Simulation summary

We ran r2SCAN on SnMnS₄ in P2/m and found that its magnetic moment per atom is 0.50 μ_B/atom.